Na2Mn3O7 (P-1), temperature: 300, grain: 50, mass of: Na, mass: 108.0
functional: Boltzmann equation in r²SCAN+U, with Na's mass set to 108
remark: without scattering by spins
r2SCAN+U Boltzmann-transport lattice thermal conductivity κ$_{lat}$ at room temperature, averaged over x, y and z, with the mass of one element artificially changed: 3.99 W m-1 K-1
κ$_L$ along the highest-κ$_L$ direction with one element's mass modified (BTE, r²SCAN+U, 300 K): 5.13 W m-1 K-1
lattice thermal conductivity along the least conductive direction at room temperature (BTE, r2SCAN+U, atomic mass of one element modified): 2.36 W m-1 K-1
ratio of κ$_{ph}$ in the most conductive direction to that in the least conductive at room temperature with one element assigned a different mass (BTE, r2SCAN with Hubbard U): 2.17
isotopically pure κ$_{lat}$ at room temperature (orientational average, phonon BTE, r²SCAN+U, mass substitution on one element): 4.00 W m-1 K-1
κ$_{lat}$(300 K) along the a axis from the BTE with r2SCAN+U force constants and mass substitution on one element: 3.13 W m-1 K-1

BaV$_3$O$_8$ (#11), temperature: 300, grain: 50, mass of: Ba, mass: 20.0
functional: Boltzmann equation in r²SCAN+U, with Ba's mass set to 20
remark: without scattering by spins
r2SCAN+U Boltzmann-transport lattice thermal conductivity κ$_{lat}$ at room temperature, averaged over x, y and z, with the mass of one element artificially changed: 1.55 W m-1 K-1
κ$_L$ along the highest-κ$_L$ direction with one element's mass modified (BTE, r²SCAN+U, 300 K): 2.23 W m-1 K-1
lattice thermal conductivity along the least conductive direction at room temperature (BTE, r2SCAN+U, atomic mass of one element modified): 0.99 W m-1 K-1
ratio of κ$_{ph}$ in the most conductive direction to that in the least conductive at room temperature with one element assigned a different mass (BTE, r2SCAN with Hubbard U): 2.26
isotopically pure κ$_{lat}$ at room temperature (orientational average, phonon BTE, r²SCAN+U, mass substitution on one element): 1.55 W m-1 K-1
κ$_{lat}$(300 K) along the a axis from the BTE with r2SCAN+U force constants and mass substitution on one element: 1.44 W m-1 K-1

vanadyl molybdate (#85), temperature: 300, mass of: Mo, mass: 300.0
functional: Boltzmann equation in r²SCAN+U+rVV10, with Mo's mass set to 300
remark: without scattering by spins
r2SCAN+U Boltzmann-transport lattice thermal conductivity κ$_{lat}$ at room temperature, averaged over x, y and z, with the mass of one element artificially changed: 5.24 W m-1 K-1
κ$_L$ along the highest-κ$_L$ direction with one element's mass modified (BTE, r²SCAN+U, 300 K): 6.51 W m-1 K-1
lattice thermal conductivity along the least conductive direction at room temperature (BTE, r2SCAN+U, atomic mass of one element modified): 2.72 W m-1 K-1
ratio of κ$_{ph}$ in the most conductive direction to that in the least conductive at room temperature with one element assigned a different mass (BTE, r2SCAN with Hubbard U): 2.40
isotopically pure κ$_{lat}$ at room temperature (orientational average, phonon BTE, r²SCAN+U, mass substitution on one element): 5.41 W m-1 K-1
κ$_{lat}$(300 K) along the a axis from the BTE with r2SCAN+U force constants and mass substitution on one element: 6.51 W m-1 K-1

huebnerite manganese tungstate, temperature: 300, mass of: W, mass: 55.0
functional: Boltzmann equation in r²SCAN+U, with W's mass set to 55
remark: without scattering by spins
r2SCAN+U Boltzmann-transport lattice thermal conductivity κ$_{lat}$ at room temperature, averaged over x, y and z, with the mass of one element artificially changed: 6.26 W m-1 K-1
κ$_L$ along the highest-κ$_L$ direction with one element's mass modified (BTE, r²SCAN+U, 300 K): 9.08 W m-1 K-1
lattice thermal conductivity along the least conductive direction at room temperature (BTE, r2SCAN+U, atomic mass of one element modified): 4.03 W m-1 K-1
ratio of κ$_{ph}$ in the most conductive direction to that in the least conductive at room temperature with one element assigned a different mass (BTE, r2SCAN with Hubbard U): 2.25
isotopically pure κ$_{lat}$ at room temperature (orientational average, phonon BTE, r²SCAN+U, mass substitution on one element): 6.27 W m-1 K-1
κ$_{lat}$(300 K) along the a axis from the BTE with r2SCAN+U force constants and mass substitution on one element: 5.70 W m-1 K-1

Gd$_2$MoO$_6$ (#15), temperature: 300, grain: 50, mass of: Gd, mass: 45.0
functional: Boltzmann equation in r²SCAN+U, with Gd's mass set to 45
remark: without scattering by spins
r2SCAN+U Boltzmann-transport lattice thermal conductivity κ$_{lat}$ at room temperature, averaged over x, y and z, with the mass of one element artificially changed: 3.02 W m-1 K-1
κ$_L$ along the highest-κ$_L$ direction with one element's mass modified (BTE, r²SCAN+U, 300 K): 3.62 W m-1 K-1
lattice thermal conductivity along the least conductive direction at room temperature (BTE, r2SCAN+U, atomic mass of one element modified): 2.66 W m-1 K-1
ratio of κ$_{ph}$ in the most conductive direction to that in the least conductive at room temperature with one element assigned a different mass (BTE, r2SCAN with Hubbard U): 1.36
isotopically pure κ$_{lat}$ at room temperature (orientational average, phonon BTE, r²SCAN+U, mass substitution on one element): 3.03 W m-1 K-1
κ$_{lat}$(300 K) along the a axis from the BTE with r2SCAN+U force constants and mass substitution on one element: 2.79 W m-1 K-1

BiMnInO$_5$ (#55), temperature: 300, mass of: In, mass: 27.0
functional: Boltzmann equation in r²SCAN+U, with In's mass set to 27
remark: without scattering by spins
r2SCAN+U Boltzmann-transport lattice thermal conductivity κ$_{lat}$ at room temperature, averaged over x, y and z, with the mass of one element artificially changed: 4.04 W m-1 K-1
κ$_L$ along the highest-κ$_L$ direction with one element's mass modified (BTE, r²SCAN+U, 300 K): 5.33 W m-1 K-1
lattice thermal conductivity along the least conductive direction at room temperature (BTE, r2SCAN+U, atomic mass of one element modified): 3.12 W m-1 K-1
ratio of κ$_{ph}$ in the most conductive direction to that in the least conductive at room temperature with one element assigned a different mass (BTE, r2SCAN with Hubbard U): 1.71
isotopically pure κ$_{lat}$ at room temperature (orientational average, phonon BTE, r²SCAN+U, mass substitution on one element): 4.06 W m-1 K-1
κ$_{lat}$(300 K) along the a axis from the BTE with r2SCAN+U force constants and mass substitution on one element: 3.67 W m-1 K-1

Ni2SiO4 (Fd-3m), temperature: 300, mass of: Si, mass: 72.6
functional: Boltzmann equation in r²SCAN+U, with Si's mass set to 72.6
remark: without scattering by spins
r2SCAN+U Boltzmann-transport lattice thermal conductivity κ$_{lat}$ at room temperature, averaged over x, y and z, with the mass of one element artificially changed: 29.74 W m-1 K-1
κ$_L$ along the highest-κ$_L$ direction with one element's mass modified (BTE, r²SCAN+U, 300 K): 29.74 W m-1 K-1
lattice thermal conductivity along the least conductive direction at room temperature (BTE, r2SCAN+U, atomic mass of one element modified): 29.74 W m-1 K-1
ratio of κ$_{ph}$ in the most conductive direction to that in the least conductive at room temperature with one element assigned a different mass (BTE, r2SCAN with Hubbard U): 1.00
isotopically pure κ$_{lat}$ at room temperature (orientational average, phonon BTE, r²SCAN+U, mass substitution on one element): 30.44 W m-1 K-1
κ$_{lat}$(300 K) along the a axis from the BTE with r2SCAN+U force constants and mass substitution on one element: 29.74 W m-1 K-1

spinel nickel germanate, temperature: 300, mass of: Ge, mass: 28.1
functional: Boltzmann equation in r²SCAN+U, with Ge's mass set to 28.1
remark: without scattering by spins
r2SCAN+U Boltzmann-transport lattice thermal conductivity κ$_{lat}$ at room temperature, averaged over x, y and z, with the mass of one element artificially changed: 33.36 W m-1 K-1
κ$_L$ along the highest-κ$_L$ direction with one element's mass modified (BTE, r²SCAN+U, 300 K): 33.36 W m-1 K-1
lattice thermal conductivity along the least conductive direction at room temperature (BTE, r2SCAN+U, atomic mass of one element modified): 33.36 W m-1 K-1
ratio of κ$_{ph}$ in the most conductive direction to that in the least conductive at room temperature with one element assigned a different mass (BTE, r2SCAN with Hubbard U): 1.00
isotopically pure κ$_{lat}$ at room temperature (orientational average, phonon BTE, r²SCAN+U, mass substitution on one element): 34.28 W m-1 K-1
κ$_{lat}$(300 K) along the a axis from the BTE with r2SCAN+U force constants and mass substitution on one element: 33.36 W m-1 K-1

BaCu(AsO4)F (P212121), temperature: 300, mass of: As, mass: 31.0
functional: Boltzmann equation in r²SCAN+U, with As's mass set to 31
remark: without scattering by spins
r2SCAN+U Boltzmann-transport lattice thermal conductivity κ$_{lat}$ at room temperature, averaged over x, y and z, with the mass of one element artificially changed: 1.37 W m-1 K-1
κ$_L$ along the highest-κ$_L$ direction with one element's mass modified (BTE, r²SCAN+U, 300 K): 1.56 W m-1 K-1
lattice thermal conductivity along the least conductive direction at room temperature (BTE, r2SCAN+U, atomic mass of one element modified): 1.03 W m-1 K-1
ratio of κ$_{ph}$ in the most conductive direction to that in the least conductive at room temperature with one element assigned a different mass (BTE, r2SCAN with Hubbard U): 1.52
isotopically pure κ$_{lat}$ at room temperature (orientational average, phonon BTE, r²SCAN+U, mass substitution on one element): 1.38 W m-1 K-1
κ$_{lat}$(300 K) along the a axis from the BTE with r2SCAN+U force constants and mass substitution on one element: 1.03 W m-1 K-1

CuCdMn$_2$O$_6$ (#12), temperature: 300, mass of: Cd, mass: 200.6
functional: Boltzmann equation in r²SCAN+U, with Cd's mass set to 200.6
remark: without scattering by spins
r2SCAN+U Boltzmann-transport lattice thermal conductivity κ$_{lat}$ at room temperature, averaged over x, y and z, with the mass of one element artificially changed: 7.72 W m-1 K-1
κ$_L$ along the highest-κ$_L$ direction with one element's mass modified (BTE, r²SCAN+U, 300 K): 9.12 W m-1 K-1
lattice thermal conductivity along the least conductive direction at room temperature (BTE, r2SCAN+U, atomic mass of one element modified): 5.04 W m-1 K-1
ratio of κ$_{ph}$ in the most conductive direction to that in the least conductive at room temperature with one element assigned a different mass (BTE, r2SCAN with Hubbard U): 1.81
isotopically pure κ$_{lat}$ at room temperature (orientational average, phonon BTE, r²SCAN+U, mass substitution on one element): 7.83 W m-1 K-1
κ$_{lat}$(300 K) along the a axis from the BTE with r2SCAN+U force constants and mass substitution on one element: 8.96 W m-1 K-1

tetragonal TiNiTeO₆ (P4₂nm, No. 102), temperature: 300, mass of: Te, mass: 53.0
functional: Boltzmann equation in r²SCAN+U, with Te's mass set to 53
remark: without scattering by spins
r2SCAN+U Boltzmann-transport lattice thermal conductivity κ$_{lat}$ at room temperature, averaged over x, y and z, with the mass of one element artificially changed: 17.68 W m-1 K-1
κ$_L$ along the highest-κ$_L$ direction with one element's mass modified (BTE, r²SCAN+U, 300 K): 18.61 W m-1 K-1
lattice thermal conductivity along the least conductive direction at room temperature (BTE, r2SCAN+U, atomic mass of one element modified): 17.22 W m-1 K-1
ratio of κ$_{ph}$ in the most conductive direction to that in the least conductive at room temperature with one element assigned a different mass (BTE, r2SCAN with Hubbard U): 1.08
isotopically pure κ$_{lat}$ at room temperature (orientational average, phonon BTE, r²SCAN+U, mass substitution on one element): 18.05 W m-1 K-1
κ$_{lat}$(300 K) along the a axis from the BTE with r2SCAN+U force constants and mass substitution on one element: 17.22 W m-1 K-1

MnFeGaO$_4$ (#74), temperature: 300, mass of: Ga, mass: 180.9
functional: Boltzmann equation in r²SCAN+U, with Ga's mass set to 180.9
remark: without scattering by spins
r2SCAN+U Boltzmann-transport lattice thermal conductivity κ$_{lat}$ at room temperature, averaged over x, y and z, with the mass of one element artificially changed: 11.90 W m-1 K-1
κ$_L$ along the highest-κ$_L$ direction with one element's mass modified (BTE, r²SCAN+U, 300 K): 12.17 W m-1 K-1
lattice thermal conductivity along the least conductive direction at room temperature (BTE, r2SCAN+U, atomic mass of one element modified): 11.40 W m-1 K-1
ratio of κ$_{ph}$ in the most conductive direction to that in the least conductive at room temperature with one element assigned a different mass (BTE, r2SCAN with Hubbard U): 1.07
isotopically pure κ$_{lat}$ at room temperature (orientational average, phonon BTE, r²SCAN+U, mass substitution on one element): 12.01 W m-1 K-1
κ$_{lat}$(300 K) along the a axis from the BTE with r2SCAN+U force constants and mass substitution on one element: 12.14 W m-1 K-1